DFT results

compound  symmetry  case  functional  result
LuSbI6  #5  -  SevenNet-0+D3(BJ) (machine-learned potential)  bulk modulus B0 12 GPa
Hf2TiS2Se4  P3m1  -  rVV10  E_form -1.3 eV atom⁻¹
VPt5  #65  on the lattice of TiPt5  PBEsol  minimum optical phonon frequency ω_min at the Γ point (imaginary modes negative) 92.41 cm⁻¹
Y3Co2Ga  #123  -  SevenNet-l3i5 (machine-learned potential)  cell volume per atom 20 Å³/atom